{"formula": "intermetallic ScW24Mo7", "sg": "Fm-3m, No. 225", "xc": "r2SCAN meta-GGA", "crystal density [g/cm^3]": 16.71, "energy above the convex hull of competing phases [meV per atom]": 10, "cohesive energy [eV atom⁻¹]": 7.33, "D(EF) [per eV per atom]": 0.36}
{"formula": "intermetallic Mn4Fe3Al2", "sg": "P-1, No. 2", "xc": "r2SCAN meta-GGA", "crystal density [g/cm^3]": 6.13, "energy above the convex hull of competing phases [meV per atom]": 89, "cohesive energy [eV atom⁻¹]": 3.87, "D(EF) [per eV per atom]": 0.57}
{"formula": "Gd16Bi15PO48", "sg": "R3, No. 146", "xc": "r2SCAN meta-GGA", "crystal density [g/cm^3]": 8.37, "energy above the convex hull of competing phases [meV per atom]": 130, "cohesive energy [eV atom⁻¹]": 5.44}
{"formula": "rock-salt NdTe", "xc": "r2SCAN+rVV10", "crystal density [g/cm^3]": 7.09, "D(EF) [per eV per atom]": 0.554, "measured": "density 7.4 g/cm³ (cubic, theoretical density)"}
{"formula": "intermetallic SmRh", "sg": "Pm-3m, No. 221", "xc": "r2SCAN meta-GGA", "crystal density [g/cm^3]": 10.00, "energy above the convex hull of competing phases [meV per atom]": 8, "D(EF) [per eV per atom]": 0.57}
{"formula": "SrEuAs2 (strontium europium arsenide)", "sg": "P-62m, No. 189", "xc": "r2SCAN+rVV10", "crystal density [g/cm^3]": 5.52, "energy above the convex hull of competing phases [meV per atom]": 9, "cohesive energy [eV atom⁻¹]": 3.94, "D(EF) [per eV per atom]": 0.69}
{"formula": "intermetallic Ta3Os2", "sg": "I4/mmm, No. 139", "xc": "r2SCAN meta-GGA", "crystal density [g/cm^3]": 18.66, "energy above the convex hull of competing phases [meV per atom]": 77, "cohesive energy [eV atom⁻¹]": 8.33, "D(EF) [per eV per atom]": 0.70}
{"formula": "Zr4ZnSi", "sg": "P4/mcc", "xc": "r2SCAN meta-GGA", "crystal density [g/cm^3]": 6.42, "energy above the convex hull of competing phases [meV per atom]": 23, "cohesive energy [eV atom⁻¹]": 5.31, "D(EF) [per eV per atom]": 0.97}
{"formula": "CsPbPS4", "sg": "Pnma, No. 62", "xc": "r2SCAN meta-GGA", "crystal density [g/cm^3]": 4.10, "energy above the convex hull of competing phases [meV per atom]": -49, "cohesive energy [eV atom⁻¹]": 3.52}
{"formula": "Y5Zr3N8 (yttrium zirconium nitride)", "sg": "R-3m, No. 166", "xc": "DFT-LDA", "crystal density [g/cm^3]": 6.68, "energy above the convex hull of competing phases [meV per atom]": 2, "D(EF) [per eV per atom]": 0.21}
{"formula": "intermetallic Co7Pt", "sg": "P-6m2, No. 187", "xc": "r2SCAN meta-GGA", "crystal density [g/cm^3]": 11.10, "energy above the convex hull of competing phases [meV per atom]": 43, "cohesive energy [eV atom⁻¹]": 4.86, "D(EF) [per eV per atom]": 0.76}
{"formula": "ordered Cu2Cd0.875Zn0.125O4", "sg": "I-4, No. 82", "xc": "GGA-PBEsol", "crystal density [g/cm^3]": 6.75, "energy above the convex hull of competing phases [meV per atom]": 10}